Simulation summary

| crystal | space group | method | result |
|---|---|---|---|
| MnNiAs2 | Pmn21, orthorhombic | r²SCAN | distance between the nearest nickel and arsenic atoms 2.42 Å; distance between the nearest manganese and arsenic atoms 2.46 Å |
| Sr3Au4Sn2 | C2/m, monoclinic | r²SCAN | distance between the nearest gold and tin atoms 2.76 Å; distance between the nearest strontium and gold atoms 3.20 Å |
| V5CoRu6 | Cmmm, orthorhombic | r²SCAN | distance between the nearest vanadium and ruthenium atoms 2.52 Å; distance between the nearest cobalt and ruthenium atoms 2.60 Å |
| C22H19NOSe | P1, triclinic | r2SCAN+rVV10 | distance between the nearest carbon and hydrogen atoms 1.08 Å; distance between the nearest carbon and oxygen atoms 1.23 Å; distance between the nearest carbon and nitrogen atoms 1.32 Å; shortest C–C distance 1.39 Å; distance between the nearest carbon and selenium atoms 1.82 Å |
| Zr3NiPdPtAl3 | P-6, hexagonal | r²SCAN | distance between the nearest nickel and aluminum atoms 2.47 Å; distance between the nearest palladium and aluminum atoms 2.73 Å; distance between the nearest platinum and aluminum atoms 2.74 Å; distance between the nearest zirconium and platinum atoms 2.80 Å |
| CoNi14Ga | Amm2, orthorhombic | r²SCAN | shortest Ni–Ni distance 2.45 Å; distance between the nearest cobalt and nickel atoms 2.46 Å; distance between the nearest nickel and gallium atoms 2.47 Å |
| Li2AcInO4 | I-42m, tetragonal | r²SCAN | distance between the nearest lithium and oxygen atoms 2.04 Å; distance between the nearest indium and oxygen atoms 2.07 Å; distance between the nearest actinium and oxygen atoms 2.50 Å |
| ordered Hf0.75Zr0.25V2 | P3m1, trigonal | r²SCAN | shortest V–V distance 2.57 Å; distance between the nearest hafnium and vanadium atoms 3.04 Å; distance between the nearest zirconium and vanadium atoms 3.04 Å |
| La2AgZn16 | R3m, rhombohedral | r²SCAN | shortest Zn–Zn distance 2.59 Å; distance between the nearest silver and zinc atoms 2.67 Å; distance between the nearest lanthanum and zinc atoms 3.11 Å; distance between the nearest lanthanum and silver atoms 3.20 Å |
| Rb4HoTm3Se8 | R-3m, rhombohedral | r2SCAN+rVV10 | distance between the nearest thulium and selenium atoms 2.84 Å; distance between the nearest holmium and selenium atoms 2.86 Å; distance between the nearest rubidium and selenium atoms 3.38 Å |
| Ba2GeS5 | Cm, monoclinic | r2SCAN+rVV10 | shortest S–S distance 2.08 Å; distance between the nearest germanium and sulfur atoms 2.19 Å; distance between the nearest barium and sulfur atoms 3.20 Å |
| Y2NiPt4Ga3 | P-4m2, tetragonal | r²SCAN | distance between the nearest platinum and gallium atoms 2.44 Å; distance between the nearest nickel and platinum atoms 2.53 Å; distance between the nearest yttrium and platinum atoms 3.07 Å |
| Fe6CoGe | P4/mmm, tetragonal | r²SCAN | distance between the nearest iron and cobalt atoms 2.46 Å; shortest Fe–Fe distance 2.46 Å; distance between the nearest iron and germanium atoms 2.52 Å |
| MgPt2P | Pnma, orthorhombic | r²SCAN | distance between the nearest platinum and phosphorus atoms 2.32 Å; distance between the nearest magnesium and platinum atoms 2.78 Å |
| Ba2Au4InGe3 | P-4m2 | r²SCAN | distance between the nearest gold and germanium atoms 2.61 Å; distance between the nearest gold and indium atoms 2.77 Å; distance between the nearest barium and gold atoms 3.50 Å |
| TiAuGa | P63/mmc, hexagonal | r²SCAN | distance between the nearest gold and gallium atoms 2.53 Å; distance between the nearest titanium and gold atoms 2.93 Å |
| TaIr2Ge2 | Pnnm | r²SCAN | shortest Ge–Ge distance 2.48 Å; distance between the nearest iridium and germanium atoms 2.50 Å; distance between the nearest tantalum and iridium atoms 2.76 Å |
| Ca2Ag3Ge2 | C2/m | r²SCAN | distance between the nearest silver and germanium atoms 2.71 Å; distance between the nearest calcium and germanium atoms 3.06 Å |
| TlMn2O4 | C2/c, monoclinic | r2SCAN+U | distance between the nearest manganese and oxygen atoms 1.95 Å; distance between the nearest thallium and oxygen atoms 2.18 Å |
| Fe2RhPt4Cu | P4mm, tetragonal | r²SCAN | distance between the nearest iron and platinum atoms 2.65 Å; distance between the nearest platinum and copper atoms 2.65 Å; distance between the nearest rhodium and platinum atoms 2.73 Å |
| Hf3CrCo8 | R3m | r²SCAN | shortest Co–Co distance 2.41 Å; distance between the nearest hafnium and cobalt atoms 2.74 Å; distance between the nearest chromium and cobalt atoms 2.79 Å |
| La2CuAgAs2O2 | P-4m2, tetragonal | r²SCAN | distance between the nearest lanthanum and oxygen atoms 2.39 Å; distance between the nearest silver and arsenic atoms 2.54 Å; distance between the nearest copper and arsenic atoms 2.54 Å |
| La3ZnGe | P-1, triclinic | r²SCAN | shortest Zn–Zn distance 2.63 Å; distance between the nearest lanthanum and zinc atoms 3.01 Å; distance between the nearest lanthanum and germanium atoms 3.12 Å; shortest La–La distance 3.21 Å |
| KYCuS3 | P21/m, monoclinic | r2SCAN+rVV10 | distance between the nearest copper and sulfur atoms 2.27 Å; distance between the nearest yttrium and sulfur atoms 2.71 Å; distance between the nearest potassium and sulfur atoms 3.16 Å |
| RbMg2TlBi2 | P4mm, tetragonal | r2SCAN+rVV10 | distance between the nearest magnesium and bismuth atoms 2.95 Å; distance between the nearest thallium and bismuth atoms 3.56 Å; distance between the nearest rubidium and bismuth atoms 3.62 Å |
| YSnGe | Cmcm, orthorhombic | r²SCAN | shortest Ge–Ge distance 2.61 Å; shortest Sn–Sn distance 2.93 Å; distance between the nearest yttrium and germanium atoms 3.03 Å |
| MgFe2 | P63/mmc, hexagonal | r²SCAN | shortest Fe–Fe distance 2.47 Å; distance between the nearest magnesium and iron atoms 2.89 Å |
| Eu3N2Cl | P63/mmc, hexagonal | r²SCAN | distance between the nearest europium and nitrogen atoms 2.44 Å; distance between the nearest europium and chlorine atoms 3.06 Å |
| Ba3TaP4 | Pnma, orthorhombic | r2SCAN+rVV10 | distance between the nearest tantalum and phosphorus atoms 2.33 Å; distance between the nearest barium and phosphorus atoms 3.14 Å |
| Sb2Se | C2/m, monoclinic | r2SCAN+rVV10 | distance between the nearest antimony and selenium atoms 2.63 Å; shortest Sb–Sb distance 3.05 Å |
| Zr8Zn | I4/mmm, tetragonal | r²SCAN | distance between the nearest zirconium and zinc atoms 3.10 Å; shortest Zr–Zr distance 3.12 Å |
| SrPtBi | I41md, tetragonal | r2SCAN+rVV10 | distance between the nearest platinum and bismuth atoms 2.68 Å; distance between the nearest strontium and platinum atoms 3.44 Å |